{"compound": "wurtzite AlN", "space_group": "P63mc", "system": "Os on Al's site, charge -1, spin 1, about C3v symmetry, nucleus: N with 4 Al at 1.86 to 1.90 Å, 4.79 Å from the atom with the most spin, mean of 6 alike", "method": "hybrid DFT (HSE06)", "¹⁴N HFC principal value Aii (lowest in magnitude) [MHz]": 1.18, "¹⁴N HFC principal value Aii (second largest in magnitude) [MHz]": 1.20, "¹⁴N hyperfine A-tensor eigenvalue with the largest absolute value [MHz]": 1.79, "part of the ¹⁴N hyperfine constant a_iso due to core-electron spin polarization [MHz]": -0.12}
{"compound": "h-boron nitride", "system": "N-vacancy pair (N_B–v_B), at the measured lattice, charge -2, spin 1/2, about C1 symmetry, nucleus: N with 1 N at 1.42 Å and 2 B at 1.46 to 1.52 Å, 1.42 Å from the atom with the most spin", "method": "hybrid DFT (HSE06)", "¹⁴N HFC principal value Aii (lowest in magnitude) [MHz]": -0.01, "¹⁴N HFC principal value Aii (second largest in magnitude) [MHz]": -5.25, "¹⁴N hyperfine A-tensor eigenvalue with the largest absolute value [MHz]": -5.69, "part of the ¹⁴N hyperfine constant a_iso due to core-electron spin polarization [MHz]": -0.72}
{"compound": "wurtzite GaN", "space_group": "P63mc", "system": "Ca on Ga's site next to Li on Ga's site, charge -2, spin 1/2, about Cs symmetry, nucleus: N with 4 Ga at 1.93 to 1.97 Å, 2.91 Å from the atom with the most spin, mean of 2 alike", "method": "hybrid DFT (HSE06)", "¹⁴N HFC principal value Aii (lowest in magnitude) [MHz]": 1.68, "¹⁴N HFC principal value Aii (second largest in magnitude) [MHz]": 1.70, "¹⁴N hyperfine A-tensor eigenvalue with the largest absolute value [MHz]": 7.03, "part of the ¹⁴N hyperfine constant a_iso due to core-electron spin polarization [MHz]": -1.62}